With RPBE//rev-vdW-DF2, we obtain for HCOOH* dissociation to CHOH* + O* on CH2CHCH2/Ru(0001) with 2.9 CH2CHCH2 species/nm² (periodic surface cell of 1.02 square nanometres) (remark: an adsorbed state may be short-lived) a reverse Ea relative to isolated adsorbed products of 0.97 eV. Calculations on CoCl2(ads) → CoCl(ads) + Cl(ads) over Cl-precovered (8.5 per nm²) Co/Si-terminated CoSi(100) (periodic surface cell of 1.17 square nanometres) with RPBE//rev-vdW-DF2 (remark: the surface itself rearranges; the layer rearranges into a higher form than its reference, and a lower one may exist; an adsorbed state may be short-lived; the barrier may be too high, as the path starts above the reactants' lowest state; the products may have a lower form, or attract; only an estimate, as no saddle converged) yield a reverse Ea relative to isolated adsorbed products of 0.73 eV. Calculations on the reaction AlH(CH3)2* → AlH(CH3)* + CH3* on Al/Ni-terminated NiAl(110) precovered with 2.4 dmap per nm² (1.64 nm² cell, dmap: 1-dimethylamino-2-propoxide) with RPBE//rev-vdW-DF2 (remark: the layer rearranges into a lower form than its reference; the layer has a lower arrangement that the search missed) yield a reverse Ea relative to isolated adsorbed products of 0.56 eV. Calculations on dissociation of adsorbed SiH2I2 into SiHI2* and H* on Si-terminated WSi2(112) (tetragonal phase) bearing 4.8 CH3 per nm² (periodic surface cell of 1.24 square nanometres) with RPBE//rev-vdW-DF2 (remark: the surface itself rearranges; the layer rearranges into a higher form than its reference, and a lower one may exist) yield a reverse Ea relative to isolated adsorbed products of 0.88 eV and an ETS − E(gas-phase reactant) of 2.27 eV. With optB88-vdW//rev-vdW-DF2, we obtain for the reaction N2O* → NO* + N* on Mo(110) precovered with 2.7 CH2CHCH2 per nm² (1.12 nm² cell) (remark: the same calculation in rev-vdW-DF2 missed its lab check on clean surfaces' barriers) a reverse Ea relative to isolated adsorbed products of 2.34 eV and an ETS − E(gas-phase reactant) of -2.72 eV. Calculations on the dissociation of adsorbed CH3OH into adsorbed CH3O and H on F-precovered Ir(211) (12.8 F atoms per nm²) (periodic surface cell of 1.09 square nanometres) with rev-vdW-DF2 (remark: this method missed its lab check on clean surfaces' barriers; the layer rearranges into a higher form than its reference, and a lower one may exist; the barrier may be far too high, as the path may not begin at the reactant's lowest pose) yield a reverse Ea relative to isolated adsorbed products of 0.62 eV. With r2SCAN+rVV10//rev-vdW-DF2, we obtain for the reaction Ta(Cp)* → Ta* + (Cp)* on Si-terminated TaSi2(10-12) precovered with 15.7 Si per nm² (periodic surface cell of 1.53 square nanometres) (remark: the same calculation in rev-vdW-DF2 missed its lab check on clean surfaces' barriers; the surface itself rearranges; the layer rearranges into a lower form than its reference; an adsorbed state may be short-lived; the layer has a lower arrangement that the search missed; the layer is metastable; DFT didn't follow the whole path) a reverse Ea relative to isolated adsorbed products of 2.47 eV. With rev-vdW-DF2, we obtain for the surface step SiH4* + I* → SiH3* + HI* on the Si-terminated (112) surface of tetragonal MoSi2 with 5.6 pre-adsorbed I per nm² (periodic surface cell of 1.24 square nanometres) (remark: this method missed its lab check on clean surfaces' barriers; the surface itself rearranges; the search may have missed a lower arrangement of the layer) a reverse Ea relative to isolated adsorbed products of 0.94 eV and a transition-state destabilisation relative to the clean surface, both energies referenced to the gas (positive = less stable) of 1.31 eV. Calculations on the reaction SiHCl3* → SiCl3* + H* on Ni-terminated δ-Ni2Si(100) (axes b < a < c) precovered with 2.9 PF3 per nm² (1.05 nm² cell) with optB88-vdW//rev-vdW-DF2 (remark: the same calculation in rev-vdW-DF2 missed its lab check on clean surfaces' barriers; the layer rearranges into a higher form than its reference, and a lower one may exist) yield a reverse Ea relative to isolated adsorbed products of 0.54 eV, an ETS − E(gas-phase reactant) of -1.26 eV and a transition-state destabilisation relative to the clean surface, both energies referenced to the gas (positive = less stable) of 0.22 eV. Calculations on the reaction SiH2I2* → SiH2I* + I* on Ru/Si-terminated CsCl-type RuSi(110) precovered with 7.2 Cl per nm² (0.97 nm² cell) with RPBE//rev-vdW-DF2 (remark: the layer rearranges into a higher form than its reference, and a lower one may exist; the surface itself rearranges; only an estimate, as no saddle converged) yield a reverse Ea relative to isolated adsorbed products of 0.87 eV. Calculations on the reaction SiF4* → SiF3* + F* on Si-terminated PtSi(011) (axes b < a < c) precovered with 10.1 Si per nm² (1.58 nm² cell) with RPBE//rev-vdW-DF2 yield a reverse Ea relative to isolated adsorbed products of 1.70 eV and an ETS − E(gas-phase reactant) of 1.15 eV. With RPBE//rev-vdW-DF2, we obtain for the elementary step CH3CH2I(ad) → CH2CH2I(ad) + H(ad) on acac-modified Rh(111) (ligand density 1.9 nm⁻²) (1.57 nm² cell, acac: acetylacetonate) (remark: an adsorbed state may be short-lived) a reverse Ea relative to isolated adsorbed products of 0.64 eV. Calculations on I loss from SiH2I2* to give SiH2I* and I* on the Si-terminated (111) facet of CoSi2 already carrying 5.4 Co adatoms per nm² (periodic surface cell of 1.12 square nanometres) with optB88-vdW//rev-vdW-DF2 (remark: the same calculation in rev-vdW-DF2 missed its lab check on clean surfaces' barriers; the saddle has no imaginary mode on a rigid slab; the barrier may be too low, as DFT didn't follow the whole path; an earlier saddle may be higher) yield a reverse Ea relative to isolated adsorbed products of 1.28 eV and an ETS − E(gas-phase reactant) of -2.73 eV.